- Pt2Al3 [P-3m1], (0001) slab, d_slab = 15.7 Å: PET-OMat-S (machine-learned potential) E_surf 1.4 J/m2
- Al2Se3 [Cc], (010) slab, d_slab = 6.7 Å: DFT-PBEsol E_surf 0.1 J/m2